Simulation summary

DFT-PBEsol predicts that the (100) surface of InGa₃Al₂P₆ in No. 5 (11.7 Å thick) has a surface energy per unit area of 0.93 J m⁻².

HISS+SOC predicts that the (100) surface of Au in No. 12 (8.9 Å thick) (remark: doubtful: it includes the strain energy of another functional's geometry) has a surface energy per unit area of 0.99 J m⁻². In experiments on Au (Fm-3m), the mean surface energy is 1.4 J/m² (solid-vapor).

DFT-r2SCAN gives the (110) surface of MgSc₃Pd₂ in No. 123 (11.9 Å thick) a surface energy per unit area of 1.23 J m⁻².

HISS gives the (010) surface of La₂CuSi₂ in No. 12 (6.3 Å thick) (remark: doubtful: it includes the strain energy of another functional's geometry) a surface energy per unit area of 1.34 J m⁻².

MACE-MPA-0 (machine-learned potential) predicts that the (101) surface of V8W in I4/mmm (5.7 Å film) has a surface energy per unit area of 2.77 J m⁻².

r²SCAN+SOC gives the (110) surface of L10 CoNi in No. 123 (6.9 Å thick) (remark: doubtful: it includes the strain energy of another functional's geometry) a surface energy per unit area of 2.51 J m⁻².

PET-OMAD-S (machine-learned potential) gives the (100) surface of SrMg2Ag4 in I4/mmm (10.7 Å film) a surface energy per unit area of 0.97 J m⁻².

SevenNet-0 (machine-learned potential) gives the (100) surface of HfCo₂B₂ in No. 139 (5.1 Å thick) a surface energy per unit area of 2.65 J m⁻².